Within r2SCAN+rVV10, a surface O atom (bonded to 3 Al; 1.3 Å below the adsorbate-free surface's top heavy atom) beside intact adsorbed acetic acid on bare a-Al₂O₃ surface (adsorbed at an areal density of 0.90/nm²) (remark: one small patch, and a learned potential made the glass; at best metastable, as a reacted form is lower) is found to have a distance from O to its nearest bonded Al neighbour of 1.71 Å and a maximum O–Al bond length of 1.97 Å.
Interstitial Br in Ni [Fm-3m] (ferromagnetic, most stable site, Br next to 6 Ni, host Ni displaced off the lattice sites, Br taken from Br2 gas) was studied in RPBE (remark: not checked against measurements; the small cell strains the interstitial, raising its energy), where its heat of solution without zero-point correction equals 6.23 eV and its solution energy E_sol including zero-point energy equals 6.27 eV.